Crystal, Space group, Method, Plasma frequency [eV], Root mean square (RMS) electron velocity on the Fermi surface [×10⁵ m/s], ρ_0λ product [×10⁻¹⁶ Ω m²], Minimum plasma energy ħω_p [eV], max. plasma freq. [eV], Product of resistivity and electron mean free path along the most favourable axis [×10⁻¹⁶ Ω m²]
NbNiAuAl, P4mm, r2SCAN, 6.27, 5.43, 7.56, 4.50, 6.99, 6.21
La₂Al₂Ge₂C, C2/m, r2SCAN, 1.40, 4.01, 108, 1.21, 1.57, 94.5
MgPdAg₁₄, Amm2, r2SCAN, 6.55, 10.5, 13.2, 5.85, 6.90, 12.4
Mg2AuGe, P4/mmm, r2SCAN, 9.16, 13.8, 8.44, 8.09, 9.65, 7.74
NiSbS, Pmn2₁, r2SCAN, 3.37, 4.25, 19.9, 2.83, 3.68, 17.4
Sc₃CBi, Cmmm, r2SCAN, 2.52, 3.04, 25.1, 1.98, 2.94, 19.6
Pd₄SnSb, Pnma, r2SCAN, 4.67, 7.52, 18.0, 4.35, 4.98, 17.4
CoB, Pnma, r2SCAN, 0.71, 1.32, 143, 0.68, 0.73, 142